SCAN run on Ca₂Au (space group I4/mmm) finished: calculated bandgap = 0.00 eV
PBEsol run on Cs₂CoClF₅ (space group I4mm) finished: net magnetic moment μ = 0.11 Bohr magnetons per atom
LDA run on TiWGe (space group P4/nmm) (remark: doubtful: it includes the strain energy of another functional's geometry) finished: ΔH_f = -0.08 eV/atom
RPA@r²SCAN run on WRu₂Zn (space group Fm3̄m) finished: ΔH_f = -0.14 eV/atom
PBEsol run on CsKPH (space group P3m1) finished: ΔH_f = -0.31 eV/atom
AFQMC run on barium iodide (space group I4/mmm) finished: cohesive energy = 3.652 eV/atom; vs lab value: BaI2 (Pnma): cohesive energy = 3.55 eV per atom (heats of formation)
PBEsol run on CaScCu₂Pb₂ (space group P3̄m1), under biaxial strain of +1.5% in the (0001) plane, other dimensions fixed (remark: doubtful) finished: strain energy E_s = 4.795 meV/atom
TM run on BaZn₂Sn₃ (space group P6/mmm) (remark: doubtful) finished: DOS near E_F (about ±0.2 eV) = 0.375 states/eV per atom